Calculated properties

[HSE] antimony arsenide (SbAs) (R-3m): theoretical electronic band gap of a single layer = 2.04 eV
[HSE] CaAl2N8H16 (Pc): theoretical electronic band gap of a single layer = 4.36 eV
[r2SCAN+rVV10] C6H6MnN4S2 (P21/c): theoretical electronic band gap of a single layer = 2.90 eV, theoretical smallest direct gap of the isolated layer = 2.94 eV
[HSE] Nb4Li2O11 (C2/m): theoretical electronic band gap of a single layer = 4.12 eV
[HSE] CdPb2O2IBr (Cm): theoretical electronic band gap of a single layer = 3.52 eV
[HSE] InTe2 (C2/m): theoretical electronic band gap of a single layer = 0.37 eV
[HSE] FeTe (Cmme): theoretical electronic band gap of a single layer = 1.24 eV
[HSE] CoO2 (P-3m1): theoretical electronic band gap of a single layer = 2.50 eV
[r2SCAN+rVV10] Gd3BiO4Br4 (Amm2): theoretical electronic band gap of a single layer = 3.89 eV
[HSE] Na2TeBr6 (R-3): theoretical electronic band gap of a single layer = 3.52 eV
[HSE] AlBi2Se2BrCl4 (P-1): theoretical electronic band gap of a single layer = 1.88 eV
[HSE] In2Mg2SeS4 (P-3m1): theoretical electronic band gap of a single layer = 1.59 eV